Computed values

Y8CSe3S4 in R-3m; MS-B86bl; DOS near EF (about ±0.4 eV): 0.338 states/eV per atom